Computed values

4H-silicon carbide, In substitutional on Si, 4H structure, h site of the Si sublattice, defect charge -1, 1 × 10^20 defects per cm³, scattering by free carriers omitted, mean over directions by r2SCAN + T-matrix and Boltzmann transport (remark: this method missed its lab check on dopants that give free carriers) => lattice thermal conductivity at 300 K with defect scattering from the mass difference only 172 W m⁻¹ K⁻¹
monoclinic zirconium dioxide (space group P2_1/c), Zr vacancy, charge state -4, free-carrier scattering neglected, directionally averaged by r2SCAN + T-matrix and Boltzmann transport (remark: this method missed its lab check on dopants that give free carriers; the defect's scattering is probably a little low; the change in the bonds probably reaches beyond the atoms calculated; the host's anharmonic force constants fit less well than usual; a lower structure may have been missed; this charge state may not be the stable one) => lattice thermal conductivity at 300 K for a defect concentration of 1 × 10¹⁷ cm⁻³ 10.8 W m⁻¹ K⁻¹, κL at 300 K with 1 × 10¹⁸ defects/cm³ 10.7 W m⁻¹ K⁻¹, lattice thermal conductivity (LTC) with 1 × 10^19 defects/cm^3 at T = 300 K 10.1 W m⁻¹ K⁻¹, κL at 300 K with 1 × 10²⁰ defects/cm³ 7.13 W m⁻¹ K⁻¹, lattice part of the thermal conductivity at 300 K with 1 × 10²¹ defects per cm³ 3.21 W m⁻¹ K⁻¹
beta-silicon nitride, Ti substitutional on Si, neutral defect, directionally averaged by HSE06 (partly with r2SCAN force constants) + T-matrix and Boltzmann transport (remark: the same calculation in r2SCAN missed its lab check; this method makes the pure crystal's conductivity far too high) => lattice thermal conductivity at 300 K for a defect concentration of 1 × 10¹⁷ cm⁻³ 204 W m⁻¹ K⁻¹, κL at 300 K with 1 × 10¹⁸ defects/cm³ 201 W m⁻¹ K⁻¹, lattice thermal conductivity (LTC) with 1 × 10^19 defects/cm^3 at T = 300 K 179 W m⁻¹ K⁻¹, κL at 300 K with 1 × 10²⁰ defects/cm³ 108 W m⁻¹ K⁻¹, lattice part of the thermal conductivity at 300 K with 1 × 10²¹ defects per cm³ 44.2 W m⁻¹ K⁻¹
alpha-beryllium oxide, P substitutional on O, charge state 0, 1 unpaired electron, isotropic average by r2SCAN + T-matrix and Boltzmann transport (remark: this method missed its lab check; leaves out scattering by the defect's spin or reorientation; the change in the bonds probably reaches beyond the atoms calculated) => lattice thermal conductivity at 300 K for a defect concentration of 1 × 10¹⁷ cm⁻³ 353 W m⁻¹ K⁻¹, κL at 300 K with 1 × 10¹⁸ defects/cm³ 345 W m⁻¹ K⁻¹, lattice thermal conductivity (LTC) with 1 × 10^19 defects/cm^3 at T = 300 K 286 W m⁻¹ K⁻¹, κL at 300 K with 1 × 10²⁰ defects/cm³ 128 W m⁻¹ K⁻¹, lattice part of the thermal conductivity at 300 K with 1 × 10²¹ defects per cm³ 31.9 W m⁻¹ K⁻¹
corundum-type gallium(III) oxide, H substitutional on O, charge state +1, free-carrier scattering neglected, defect concentration 1 × 10²⁰ cm⁻³, directionally averaged by PBEsol (partly with r2SCAN force constants) + T-matrix and Boltzmann transport (remark: the same calculation in r2SCAN missed its lab check on dopants that give free carriers; the defect's scattering is probably a little low) => κ_lat at 300 K with the defect modeled as a pure force-constant perturbation 14.2 W m⁻¹ K⁻¹
C (space group Fd-3m), H on C's site, neutral, 1 unpaired electron, H relaxed off the site by r2SCAN + T-matrix and Boltzmann transport (remark: this method missed its lab check; leaves out scattering by the defect's spin or reorientation; rough, as it's largely extrapolated to long waves) => lattice part of the thermal conductivity at 300 K with 1 × 10²¹ defects per cm³ 243 W m⁻¹ K⁻¹
Si (silicon), Al in an interstitial position, charge +1, defect conc. 1E20 cm-3, w/o free-carrier scattering by HSE06 (partly with r2SCAN force constants) + T-matrix and Boltzmann transport (remark: the same calculation in r2SCAN missed its lab check on dopants that give free carriers; from a small supercell, whose images affect the defect strongly) => κph at 300 K for a 20 nm phonon-boundary scattering length 14.0 W m⁻¹ K⁻¹, κph at 300 K for a 100 nm phonon-boundary scattering length 28.9 W m⁻¹ K⁻¹, κph at 300 K for a 1000 nm phonon-boundary scattering length 52.8 W m⁻¹ K⁻¹
ZnInGaO4 (indium gallium zinc oxide) (space group R3m), Pt substitutional on In, ordered model, q = +1, n_def = 1×10²⁰ cm⁻³, without phonon-carrier scattering by r2SCAN + T-matrix and Boltzmann transport (remark: this method missed its lab check on dopants that give free carriers; the defect's scattering is probably a little low; the real, disordered material conducts heat much less well) => 300 K lattice thermal conductivity k⊥c 24.7 W m⁻¹ K⁻¹, c-axis lattice thermal conductivity κL at 300 K 18.5 W m⁻¹ K⁻¹